Calculated properties

compound & symmetry & case & functional & remark & result \\
\hline
gas-phase dissociative ionization e⁻ + LaMe2(OH) → LaMe2 + OH⁺ + 2 e⁻ & - & - & PBE0-D3(BJ)//ωB97X-D3(BJ) & not checked against measurements & 0 K thermochemical threshold energy 18.07 eV \\
hydroxylated m-ZrO₂(1̄11) with 4.5 bridging OH/nm² & - & tricarbonyl(trimethylenemethane)ruthenium adsorbed on a full inhibitor layer of bis(dimethylamino)dimethylsilane (bound by SiMe2(NMe2)2 + H* → SiC4H12N* + C2H7N; 2.3 per nm²), 1.33 nm² cell, gas at 10 Pa & transition-state theory on ωB97M-V//r2SCAN+rVV10 & not checked against measurements; the reference layer relaxed to a lower form; with estimated vibrations & log10(θ) at adsorption-desorption equilibrium for the intact molecule, 250 °C, reactions ignored -10.4 \\
4H-SiC & P63mc & Ru on Si's site, on the 2b site with 4 C neighbours at a mean 1.89 Å & r2SCAN with HSE06 band edges & - & minimum stable charge q_min -1 e \\
the gas-phase protolysis TiI4 + CH3CH(CH3)OH → Ti(CH3CH(CH3)O)I3 + HI & - & - & ωB97X-D3(BJ) & - & Δ_rS(298 K, 1 bar) 1.5 J/(mol K); ΔZPVE from reactants to products -12.9 kJ/mol \\
wurtzite aluminium nitride & P6₃mc & As_Al, charge +1, spin 1/2, about Cs symmetry, nucleus: As with 4 N at 1.92 to 2.04 Å, part of the defect, 2.04 Å from the atom with the most spin & HSE06 & this charge is never the stable one; the isotropic part lacks core polarization; in a test radical the isotropic part was over 25% off the all-electron value & ⁷⁵As principal hyperfine coupling constant of smallest magnitude 5537 MHz; ⁷⁵As A-tensor principal value (second largest in magnitude) 5545 MHz; principal HFCC A(⁷⁵As), greatest in magnitude 5597 MHz \\
gas-phase dissociative ionization e⁻ + AlMe2(O2CH) → AlMe2⁺ + O2CH + 2 e⁻ & - & - & PBE0-D3(BJ)//ωB97X-D3(BJ) & not checked against measurements & 0 K thermochemical threshold energy 11.94 eV \\
gas-phase dissociation FeCpH(CO)2⁻ → FeH(CO)2 + Cp⁻ & - & - & ωB97M-V//ωB97X-D3(BJ) & not checked against measurements; the double hybrid and the other functionals disagree; a ground state's spin is unsure & dissociation energy at 0 K 2.30 eV \\
amorphous Si₃N₄ with NH₂ and NH surface densities of 4.3 and 4.3 nm⁻², respectively & - & surface N atom (bonded to 2 H and Si, and to Sn of the adsorbate; donating 2 H bonds to N; 0.9 Å below the adsorbate-free surface's top heavy atom) beside intact adsorbed Sn(NMe2)4, coverage 0.86 per nm² & HSE06 ΔSCF on r2SCAN+rVV10 geometries & its lab check passed, but had no case like this; one small patch, and a learned potential made the glass; the surface is metastable, as it has a lower form; partly dissociated, with a bond stretched by over 18%; a bond of the surface opens & BE(N 1s) relative to E_vac of the surface prior to adsorption (single-line experimental calibration) 402.97 eV; nitrogen 1s core-electron binding energy shift (ΔCEBE) from the same level in the substrate 1.90 eV \\
monoclinic HfO2 & P21/c & interstitial W, charge -1, spin 1/2, about C1 symmetry, nucleus: O with 3 Hf at 2.13 to 2.21 Å and 1 W at 2.14 Å, 2.14 Å from the atom with the most spin & HSE06 & - & isotropic part of the ¹⁷O hyperfine tensor 0.07 MHz; anisotropic ¹⁷O hyperfine coupling constant b (A∥ = a + 2b) -3.85 MHz; N↑ − N↓ in the atom's Voronoi cell 0.033 electrons; integrated p spin density inside the atomic PAW sphere 0.007 electrons \\
dissociative electron attachment to gas-phase PtBr₂(CO)₂ yielding Br⁻ and PtBr(CO)₂ & - & - & ωB97M-V//ωB97X-D3(BJ) & not checked against measurements & 0 K thermochemical threshold energy -0.48 eV \\
H atom transfer from adsorbed CH₃CHC to the Al-terminated Al₃Ti(110) surface, leaving CH₂CHC* & - & - & rev-vdW-DF2 & - & TS C···H distance (bond cleavage) 1.74 Å; modulus of the imaginary harmonic frequency of the transition structure on a rigid slab 764 cm-1; total net Bader charge of the adsorbed species in the TS geometry -2.09 e; ΔE_ZPE‡ for the forward reaction -0.20 eV \\
Sr₂Au₆Ga₃ & R3̄c & r2SCAN structure & r2SCAN+SOC & - & resistivity–mean free path product for transport along a, constant-λ approximation 27.8 ×10⁻¹⁶ Ω m²; ρλ along the c axis at constant λ 33.4 ×10⁻¹⁶ Ω m²; product of bulk resistivity and electron mean free path ρ_0λ (constant λ, conductivity averaged over directions) 29.5 ×10⁻¹⁶ Ω m² \\
P21/c monoclinic phase of HfO₂ with Al dopants on 6.25% of cation sites and Ta co-dopants on 6.25% & - & clamped to the polar phase's (001) plane at -2% biaxial strain, in its own lowest orientation, one quasi-random Hf28Al2Ta2O64 cell & r2SCAN & not checked against measurements & average clamped static dielectric constant 17.7; static relative permittivity perpendicular to the film plane, strain held fixed, long axis along the normal and twofold axis lying in the plane 15.2; direction-averaged optical permittivity 4.59; minimum principal static dielectric constant (clamped, constant strain) 14.8; intermediate principal low-frequency dielectric constant at constant strain, ionic plus electronic 19.0; largest principal static relative permittivity ε^S 19.3 \\
θ-aluminum(III) oxide & - & Mg_Al, in its lowest form at each charge & HSE06 & the supercell may bias an open shell's anisotropy; not checked against measurements & thermodynamic transition level ε(+1/0) relative to the valence band maximum at a hydrostatic volumetric strain of -1.5% 0.161 eV; thermodynamic transition level ε(+1/0) relative to the valence band maximum at a hydrostatic volumetric strain of +1.5% 0.207 eV; CTL (+1/0) referenced to the valence band edge, -2% in-plane biaxial strain on (001) 0.161 eV; CTL (+1/0) referenced to the valence band edge, +2% in-plane biaxial strain on (001) 0.210 eV; Fermi level above E_V at which the stable charge state changes between +1 and 0, at -1% strain under uniaxial stress along [100] 0.184 eV; Fermi level above E_V at which the stable charge state changes between +1 and 0, at +1% strain under uniaxial stress along [100] 0.185 eV \\
bare Co(0001) versus amorphous SiO2 with 4.1 OH per nm² & - & initial uptake of MoCl5 after the inhibitor aniline (100 Pa; a full layer wherever it stays), precursor at 10 Pa & transition-state theory on r2SCAN+rVV10 (no better than guessing on published processes) & this method missed its lab check on sticking probabilities; first steps on ideal surfaces, not a film's selectivity; one patch of a glass that a learned potential made; the slab has a lower form; this approach missed its lab check on selectivity; uptake on Co(0001) may be too high; uptake on SiO2 may be too low & log10 of the ratio of the uptake rate on Co(0001) to that on SiO₂ at 250 °C 1.0; log10 of the ratio of the uptake rate on Co(0001) to that on SiO₂ at 400 °C 1.8; log10 of the ratio of the uptake rate on Co(0001) to that on SiO₂ at 550 °C 2.2 \\
a-WO₃ with 4.1 OH/nm² (W native oxide model) & - & reaction HfCp2Cl2 → Hf(C5H5)2Cl* + Cl* (HfCp2Cl2 = dichlorobis(cyclopentadienyl)hafnium), 1.46 nm² cell & r2SCAN+rVV10 & this method missed its lab check on barriers; a lower path may exist; one patch of a glass that a learned potential made & activation energy E_a referenced to the adsorbed state 0.37 eV; transition-state energy referenced to the reactants at infinite separation -0.64 eV \\
single adsorbed cobalt atom on (111)-oriented copper strained 3% in biaxial tension & - & - & transition-state theory on r2SCAN+rVV10 & not checked against measurements; only a scale, as the barrier is under 3 kT & k_hop per path along the easiest direction (T = 25 °C) 4e+11 s⁻¹; k_hop per path along the easiest direction (T = 100 °C) 5.7e+11 s⁻¹; k_hop per path along the easiest direction (T = 250 °C) 8.4e+11 s⁻¹; k_hop per path along the easiest direction (T = 400 °C) 1e+12 s⁻¹ \\
diamond cubic elemental silicon & - & B_Si-Cᵢ pair, charge +1, C3v symmetry, atom: the defect's C, with 1 B and 3 Si as neighbours & r2SCAN & the structure may be metastable in r2SCAN & single-atom spring constant k_max along the stiffest direction with all other atoms clamped 41.4 eV/Å²; second-largest eigenvalue of the single-atom Hessian (all other atoms frozen) 9.23 eV/Å²; lowest eigenvalue of the single-atom Hessian (all other atoms frozen) 8.62 eV/Å² \\
OSiO on Al-terminated RuAl(100) & - & - & RPBE//rev-vdW-DF2 & the same calculation in rev-vdW-DF2 missed its lab check & formation energy referenced to gas-phase H₂O, SiH₄ and H₂ -2.46 eV \\
C(CH₂)CHCHCHCH ring adsorbed on Ir(111) & - & - & detailed balance with unit sticking on rev-vdW-DF2 & this method missed its lab check on binding energies & log10(k_des/s⁻¹) at 200 °C -20.2; log10(k_des/s⁻¹) at 300 °C -13.3; log10(k_des/s⁻¹) at 400 °C -8.6 \\
amorphous phase of In-Ga-Zn-O with 1:1:4 cation stoichiometry & - & O atom (bonded to 1 In and 3 Zn; 3.23 Å from the defect) at interstitial H (charge +1; as a hydroxyl; nearest metals Zn at 2.3 Å, Ga at 2.5 Å, Zn at 2.5 Å, In at 2.6 Å and Zn at 2.9 Å) & r2SCAN & such values missed their lab check; a learned potential made the glass; includes a lasting rearrangement of the glass & C_Q(¹⁷O) 1.38 MHz; EFG asymmetry parameter η 0.89 \\
the reaction 5 Ni(CH2CHCH2)2(g) + 3/2 [AlCl3]2(g) → Ni5Al3(s) + 11/2 C2H4(g) + 19/2 C2H2(g) + 9 HCl(g) & - & - & ωB97M(2) with measured sublimation enthalpies and rev-vdW-DF2's formation energy of the solid & the same calculation in ωB97M-V missed its lab check & ΔH_r at 298 K 28.63 eV \\
cubic yttrium sesquioxide & - & V_O, charge +1, spin 1/2, about C1 symmetry, nucleus: Y with 5 O at 2.16 to 2.29 Å, 3.71 Å from the atom with the most spin & r2SCAN on HSE06 geometries & hardly checked against measurements for such a metal; the orbital term is left out, and may be large; the isotropic part lacks core polarization & isotropic hyperfine constant a of yttrium-89 -22.7 MHz; ⁸⁹Y dipolar hyperfine coupling constant T (A∥ = A_iso + 2T) -4.70 MHz \\
Y3In5 & Cmcm & r2SCAN structure, axes b < a < c & r2SCAN+SOC & - & areal ballistic conductance for transport normal to the (111) plane 0.305 ×10¹⁵ S/m² \\
Al/Ni-terminated NiAl(110) with one Ni atom 2.1 Å below the surface replaced by Ga & - & - & BEEF-vdW on rescaled rev-vdW-DF2 geometries & the same calculation in rev-vdW-DF2 missed its lab check on pure metals & reaction energy for substituting Ga for Ni, consuming GaH₃(g) and releasing 3/2 H₂(g) and ferromagnetic Ni(s) 0.16 eV; segregation energy ΔE_seg referenced to a like site 4.2 Å beneath the surface (negative values favour this site) -0.41 eV \\
zinc blende aluminium antimonide & - & Ru_Al & DD-RSH-CAM & a charge may not be stable & zero-phonon line for hole capture in charge state -1 0.99 eV; reorganization energy for hole capture by the q = -1 defect 0.18 eV; average phonon energy for hole capture in charge state -1 25 meV; lower bound on the Huang–Rhys factor S for hole capture in charge state -1 7.2; classical activation energy for non-radiative capture of a hole by the defect with charge -1 0.89 eV; PL band maximum ħω_max for radiative capture of a VBM hole in charge state -1 0.81 eV \\
reaction B2* → 2 B* on Ni-terminated δ-Ni2Si(100) (axes b < a < c) & - & - & optB88-vdW//rev-vdW-DF2 & the same calculation in rev-vdW-DF2 missed its lab check; the saddle has no imaginary mode on a rigid slab; the surface itself rearranges & intrinsic activation energy of the surface step, from the adsorbed reactant 0.45 eV \\
titanium disilicide & Cmcm & Hᵢ, another low site, H next to 2 Si and 3 Ti, 1.77 Å from the nearest ideal Si site & r2SCAN & - & shortest H-Si interatomic distance 1.86 Å; shortest H-Ti interatomic distance 1.94 Å \\
gas-phase dissociative electron attachment e⁻ + Ta(NtBu)(NEtMe)3 → Ta(NtBu)(NEtMe)2⁻ + NEtMe & - & - & r2SCAN-D4//ωB97X-D3(BJ) & not checked against measurements & 0 K thermochemical threshold energy 3.31 eV \\
an isolated pair of neutral Li and Bi atoms & - & lowest electronic state found, positive if the Bi end is positive & scalar-relativistic r2SCAN & - & dipole moment with the atoms 1.5 Å apart -1.71 D; dipole moment with the atoms 1.6 Å apart -3.08 D; dipole moment with the atoms 1.8 Å apart -3.73 D; dipole moment with the atoms 2 Å apart -4.96 D; dipole moment with the atoms 2.2 Å apart -5.34 D; dipole moment with the atoms 2.4 Å apart -5.67 D \\
cerium-doped HfO₂ in the polar Pca2_1 phase, Ce on 6.25% of cation sites & - & (001) film at -3% biaxial strain, one quasi-random Hf30Ce2O64 cell, single domain, axis 1 the long one and 3 along the polarization as counted from fluorite & r2SCAN & not checked against measurements; functionals disagree widely & piezoelectric tensor component e33 -0.41 C/m² \\
amorphous In-Ga-Zn oxide (In:Ga:Zn = 2:2:1) & - & O atom (bonded to 1 In and 2 Ga; 3.00 Å from the defect) at interstitial H (charge -1; as H on metal; nearest metals Zn at 1.7 Å, Ga at 1.7 Å, Ga at 3.1 Å, Ga at 3.4 Å and Zn at 3.5 Å) & r2SCAN & not checked against measurements; a learned potential made the glass; usually not the lowest form at this charge; without the cell's charged background, about 0.2 eV higher per unit of positive charge; with the core hole its sign may differ & initial-state contribution to the O 1s binding energy shift from the average over O atoms in the defect-free film 0.43 eV; O 1s binding energy shift without final-state effects, relative to the same atom in the absence of the defect 0.14 eV \\